DFT results

When an In atom (neighbours O at 2.00, 2.06 and 2.23 Å; H at 1.83 Å; nearest metal Zn at 3.24 Å; 1.83 Å from the defect) at an O vacancy holding one H (charge +1; as H on metal; the missing O was bonded to 2 In and 1 Zn; nearest metals Zn at 2.1 Å, In at 2.1 Å, In at 2.1 Å, Ga at 3.0 Å and Zn at 3.5 Å) in a-InGaZnO4 model prepared by cooling at 3 K/ps is calculated with LAK ΔSCF on r2SCAN geometries (remark: not checked against measurements; a learned potential made the glass; without the cell's charged background, about 0.2 eV higher per unit of positive charge), the core-level In 3d binding-energy shift (relative to its element's mean in the defect-free film) is 0.45 eV.
When a Ta atom (in C6H19N3OTa; bonded to 3 N and O, and to O of the surface) of the adsorbed product of the step O-Ta(NMe2)4* + H2O → O-Ta(NMe2)3(OH)* + HNMe2 (earlier: Ta(NMe2)5 binds at O-H and loses NMe2 as HNMe2) on α-cristobalite SiO2(101) surface with 4.9 single silanol groups per nm² (θ = 0.61 nm⁻²) is calculated with PBEsol ΔSCF on r2SCAN+rVV10 geometries (remark: not checked against measurements; the product may have lower forms; less sure for a transition metal in a compound), the core-level Ta 4f7/2 binding-energy shift (relative to Ta bonded to 5 N in gaseous Ta(NMe2)5) is 1.33 eV.
When an adlayer of C2H5 on Ru(10-11) (0.93 nm² cell) is calculated with r2SCAN+rVV10//rev-vdW-DF2, the mean formation energy per adsorbate (7.6 per nm², against CH4(g) and H2(g)) is 1.08 eV, the mean formation energy per adsorbate (8.6 per nm², against CH4(g) and H2(g)) is 1.32 eV and the mean formation energy per adsorbate (9.7 per nm², against CH4(g) and H2(g)) is 1.57 eV.
We ran PBEsol on r2SCAN geometries on one impact of a neutral 5 eV Cl atom on F-terminated Si(100)-(2×1) (one F per dimer atom) (incident along the normal, on a line that passes 1.31 Å from Si 2.5 Å below the top and 0.63 Å from Si 3.9 Å below the top, slab at 0 K, at the moment of the greatest force on the projectile) (remark: not checked against measurements; one trajectory, not a mean) and found that its potential energy (relative to the slab at rest and the projectile far away) is 1.33 eV.
When the reaction O-H* + Zr(NMe2)4 → O-Zr(NMe2)3* + HNMe2 (first ligand exchange) on hydroxylated monoclinic HfO2(-111), with 2.3 terminal OH and 2.3 bridging OH per nm² (1.31 nm² cell) is calculated with HSE06-D3(BJ)//r2SCAN+rVV10 (remark: not checked against measurements; includes a rearrangement after desorption), the desorption energy of the gaseous product is -0.17 eV.
When an O atom (bonded to 3 Ga; 3.99 Å from the defect) at an O vacancy holding one H (charge +1; as H on metal; the missing O was bonded to 1 In and 2 Ga; nearest metals Ga at 1.8 Å, In at 2.2 Å, Ga at 2.3 Å, Ga at 3.4 Å and Ga at 3.7 Å) in amorphous In-Ga-O with In:Ga = 1:5 is calculated with LAK on r2SCAN geometries (remark: such values missed their lab check; a learned potential made the glass), the quadrupole coupling C_Q of ¹⁷O is 5.24 MHz.
We ran HSE06 (partly with r2SCAN force constants) + T-matrix and Boltzmann transport on V_Ga in beta-gallium(III) oxide (octahedrally coordinated Ga site, q = -3, defect density 1e20 cm⁻³, without phonon-carrier scattering, orientation-averaged) (remark: the same calculation in r2SCAN missed its lab check on dopants that give free carriers; the defect's scattering is probably a little low; a lower structure may have been missed; this charge state may not be the stable one) and found that its lattice thermal conductivity at 300 K (free paths limited by boundaries to 20 nm) is 4.58 W/(m K), its lattice thermal conductivity at 300 K (free paths limited by boundaries to 100 nm) is 6.84 W/(m K) and its lattice thermal conductivity at 300 K (free paths limited by boundaries to 1000 nm) is 10.1 W/(m K).
We ran optB88-vdW on rev-vdW-DF2 geometries on an ordered monolayer of the phosphonic acid C6H7O3P (R-PO(OH)2 → RPO3* + H2, R = phenyl) on pristine Cu(111) (remark: this kind of calculation missed its lab check; at one density or more, includes a rearrangement of the surface; at one density or more, without spin, though the layer may be magnetic) and found that its packing density with the lowest energy per molecule (out of 3.64, 4.55 and 5.21) is 4.55 molecules/nm².